Formula & Case & Theory & Remark & Mean pre-modification ICOHP of the unbroken back bonds to Mg for a lifted surface O atom that binds 1 added H [eV] & Mean post-modification ICOHP of the unbroken back bonds to magnesium for a lifted surface oxygen atom bonded to 1 of the added hydrogen atoms [eV] \\
\hline
initially bare MgO(100), after adsorbing 2.8 HF per nm² & 1.41 nm² cell & r2SCAN+rVV10 & a rebuilt layer, which a real surface needn't reach; from a provisional projection & -1.41 & -1.71 \\